Crystal  Space group  Case  Method  Remark  Result
Pb7CdTe8  Pmmm  -  PBEsol  doubtful  hole mass (harmonic mean over directions) 0.090 m_e
IrRhZnAl  F-43m  -2.4% biaxial strain parallel to (110), zero out-of-plane strain  r²SCAN  -  density of states within about 0.2 eV of the Fermi level 0.224 states/eV per atom; mean Fermi velocity 10.01 10⁵ m/s; energy relative to the unstrained cell 27.61 meV/atom; mean in-plane stress, positive in tension -14.78 GPa
CdPbAs2  P-4m2  keeping the CdSnAs2 lattice  LAK  -  density of states within about 0.2 eV of the Fermi level 0.093 states/eV per atom
Zn2SSe  P-4m2  pressurized to 3 GPa  MACE-MPA-0 (machine-learned potential)  -  volume 21.0 Å³ per atom
Ba2Ag2S2Se  C2/m  +1.5% (001) biaxial strain  PBEsol  -  energy relative to the unstrained cell 3.685 meV/atom; mean in-plane stress, positive in tension 1.415 GPa
Li2MgCdN2  R3m  -  BEEF-vdW  -  bulk modulus 89 GPa
ZrTeS4  P2/m  under +5.4% shear between [100] and [010]  HSE06+D3  without LO-TO splitting  highest zone-center phonon 328 cm⁻¹
CaAsPN4  Cc  -  r2SCAN+D4  -  mean electronic relative permittivity 4.484; long-wavelength refractive index (mean over directions) 2.117
Cd5NiO6  C2/m  -  PBEsol+DMFT  -  largest lasting moment of a d shell in the paramagnet 1.897 μB; largest instantaneous moment of a d shell 1.924 μB
BaTiF6  R-3m  -  evGW@r2SCAN  -  theoretical band gap 10.79 eV
SrLaAu2P2  P-3m1  -  PBEsol  -  elastic constant C33 110.6 GPa; elastic constant C44 39.00 GPa; Poisson's ratio (Hill average) 0.276; longitudinal speed of sound in a polycrystal 4.142 km/s; transverse speed of sound in a polycrystal 2.303 km/s; elastic Debye temperature 271.9 K
In2Se  P-3m1  -1.5% biaxial strain in the (11-20) plane, other dimensions held  MACE-MPA-0 (machine-learned potential)  -  energy relative to the unstrained cell 2.498 meV/atom; mean in-plane stress, positive in tension -0.971 GPa
CuGa2AsSe2  I-4m2  -  r²SCAN  -  formation energy -0.52 eV per atom
In3Al2N5  I-4m2  -  PBEsol  without LO-TO splitting  highest zone-center phonon 684 cm⁻¹
SrAgI2Br  C2  -  DD-RSH-CAM  -  theoretical smallest direct gap 4.921 eV
CdZn6Se7  R3m  -  MACE-MPA-0 (machine-learned potential)  -  bulk modulus 54 GPa